DFT results

* a-SiO$_{2}$ (4.1 OH/nm²), reaction O-[C5H13O2Si]* + HfCp(NMe2)3 → O-Hf(C5H5)(NMe2)2* + [C5H13O2Si]NMe2 (HfCp(NMe2)3 = (cyclopentadienyl)tris(dimethylamido)hafnium) at a full inhibitor layer of trimethoxy(propyl)silane (bound by Si(nPr)(OMe)3 + H* → SiC5H13O2* + CH4O; 2.8 per nm²), 1.45 nm² slab cell, gas phase at 10 Pa: transition-state theory on rev-vdW-DF2//r²SCAN+rVV10 (remark: not checked against measurements; from a constrained structure, not a true saddle; one patch of a glass that a learned potential made; the slab has a lower form; with estimated vibrations) log10 of the rate constant of the reaction from the adsorbed state in s⁻¹ (250 °C) -34.4